DFT results

Q: What does ωB97M-V//ωB97X-D3(BJ) give for the reactant complex of the gas-phase protolysis WO(CH3O)F3 + CH3OH → WO(CH3O)2F2 + HF (singlet) (remark: not checked against measurements)?
A: The enthalpy relative to the separated reactants at 298 K is -82.2 kJ mol⁻¹.

Task: estimate the ωB97M-V//ωB97X-D3(BJ) result for the product complex formed when PtF6 is protonolyzed by HN(CH3)2 in the gas phase to Pt(N(CH3)2)F5 and HF (2S+1 = 3) (remark: not checked against measurements; strong spin-orbit coupling is left out).
Answer: enthalpy relative to the separated reactants at 298 K -348.3 kJ mol⁻¹

Task: estimate the ωB97M-V//ωB97X-D3(BJ) result for the reactant complex of the gas-phase oxidative addition Cu(acac) + H2O → CuH(acac)(OH) (singlet; acac: acetylacetonate) (remark: not checked against measurements).
Answer: enthalpy relative to the separated reactants at 298 K -65.0 kJ mol⁻¹

Task: estimate the ωB97M-V//ωB97X-D3(BJ) result for the product complex of the gas-phase protolysis RhF6 + CH3C(O)OH → Rh(CH3C(O)O)F5 + HF (quartet) (remark: not checked against measurements).
Answer: enthalpy relative to the separated reactants at 298 K -144.8 kJ mol⁻¹

Task: estimate the PBE0-D3(BJ)//ωB97X-D3(BJ) result for the product complex of the gas-phase protolysis Sc(Me-amd)Cp2 + HCOOH → Sc(HCOO)Cp2 + HMe-amd (singlet; HMe-amd: N,N'-dimethylacetamidine, Me-amd: N,N'-dimethylacetamidinate) (remark: not checked against measurements).
Answer: enthalpy relative to the separated reactants at 298 K -115.0 kJ mol⁻¹

Q: What does PBE0-D3(BJ)//ωB97X-D3(BJ) give for the product complex of the gas-phase silylation Ni(CH2CHCH2)Cp + SiHCl3 → Ni(SiCl3)Cp + CH3CHCH2 (singlet) (remark: not checked against measurements)?
A: The enthalpy relative to the separated reactants at 298 K is -105.9 kJ mol⁻¹.

Q: What does PW6B95-D3(BJ)//ωB97X-D3(BJ) give for the prereaction complex for the ligand exchange Ga(C2H5)3(g) + SiH3N(CH3)2(g) → Ga(N(CH3)2)(C2H5)2(g) + SiH3CH2CH3(g) (singlet state) (remark: not checked against measurements)?
A: The enthalpy relative to the separated reactants at 298 K is -61.7 kJ mol⁻¹.

Task: estimate the r²SCAN-D4//ωB97X-D3(BJ) result for the reactant complex of the gas-phase abstraction Pt(CH3)3Cp + NH2 → Pt(CH2)(CH3)2Cp + NH3 (doublet) (remark: not checked against measurements).
Answer: enthalpy relative to the separated reactants at 298 K -7.6 kJ mol⁻¹

Q: What does PBE0-D3(BJ)//ωB97X-D3(BJ) give for the reactant adduct in the vapor-phase ligand-exchange step HfHI3 + BH3 → HfH2I2 + BH2I (singlet state) (remark: not checked against measurements)?
A: The enthalpy relative to the separated reactants at 298 K is -238.1 kJ mol⁻¹.

Q: What does r²SCAN-D4//ωB97X-D3(BJ) give for the reactant complex of the gas-phase abstraction Rh(EtCp)(chd) + OH → Rh(cyclo[CH2CHCHCHCHCH])(EtCp) + H2O (doublet; chd: 1,3-cyclohexadiene) (remark: not checked against measurements)?
A: The enthalpy relative to the separated reactants at 298 K is -140.7 kJ mol⁻¹.

Task: estimate the PW6B95-D3(BJ)//ωB97X-D3(BJ) result for the reactant complex of the gas-phase oxidative addition IrH(CO)3 + CH3CH2I → IrH(C2H5)I(CO)3 (singlet) (remark: not checked against measurements).
Answer: enthalpy relative to the separated reactants at 298 K -30.0 kJ mol⁻¹

Q: What does PBE0-D3(BJ)//ωB97X-D3(BJ) give for the reactant complex of the gas-phase ligand exchange Pt(CH3)3Cp + AlCl3 → Pt(CH3)3Cl + AlCpCl2 (singlet state) (remark: not checked against measurements)?
A: The enthalpy relative to the separated reactants at 298 K is -71.8 kJ mol⁻¹.